Simulation summary

crystal, symmetry, functional, remark, "energy of mixing ΔE_mix (reference states: In4GaAs5 and In4GaSb5, both in space group Imm2) [meV atom⁻¹]"
In4GaSb3As2, Cm, WC, doubtful: it includes the strain energy of another functional's geometry, 19.57